Computed values

| Formula | Symmetry | Case | Theory | Result |
|---|---|---|---|---|
| Sn4S5 | I4/m | - | r2SCAN+rVV10 | total magnetic moment per atom 0.0 Bohr magnetons per atom |
| NiNa$_5$O$_4$ | Pbca, #61 | temperature: 300 | Boltzmann equation in r2SCAN+U | mean relative phonon linewidth at 300 K (BTE, r2SCAN+U) 3.10 %; κ$_C$/(κ$_P$ + κ$_C$) at T = 300 K (r2SCAN+U phonon BTE) 26.00 % |
| Mn$_3$SbTe$_2$ | Cm, #8 | - | DFT (r2SCAN) | modulus of rigidity (G) 8 GPa; Young's modulus E 22 GPa |
| Cd$_2$SiO$_4$ | Fd$\bar{3}$m, #227 | - | DFT (r2SCAN) | ρ$_{calc}$ 6.41 g cm⁻³; decomposition energy (negative if stable) 119 meV/atom; crystal binding energy relative to isolated atoms 4.55 eV per atom |